TASK run on YGaI4 [C2/m], 2D slab, 1 layer finished: computed minimum vertical band gap = 2.413 eV
PET-OMat-S (machine-learned potential) run on La3Pt2NiSn3 [P-62m] finished: c44 = 44.34 GPa, Poisson's ratio (Voigt–Reuss–Hill average) = 0.311, polycrystalline longitudinal sound velocity = 3.796 km s⁻¹, vt (polycrystal) = 1.988 km s⁻¹, Debye temperature from elastic constants = 230.8 K
DFT (PBEsol) run on Ca2MnBr6, point defect V_Br[0] (next to 3 Ca) in a sheet, 27-atom cell, from the pure elements finished: energy of formation = 3.98 eV
DFT-LDA run on MgScRhZn [F-43m] (remark: doubtful: it includes the strain energy of another functional's geometry) finished: ΔHf = -0.52 eV/atom
DFT (PBEsol) run on (11-20)-oriented Ta3Cu2Al3 surface [P3m1], 4.4 Å film finished: computed band gap = 0.00 eV
HISS run on La2Ni3Zn5 [P-4m2], point defect V_Ni[0] (4-fold site), 30-atom cell finished: DOS within ~0.4 eV of EF = 0.408 states/eV per atom
r²SCAN+SOC run on La2Pd4InSi3 [P-4m2] finished: DOS within ~0.4 eV of EF = 0.531 states/eV per atom
DFT (r2SCAN) run on SrMg2InGe [I4mm], point defect V_Sr[0], 25-atom cell finished: mean radial displacement of the defect's first coordination shell (positive outward) = -0.027 Å, largest displacement magnitude among host-lattice atoms = 0.103 Å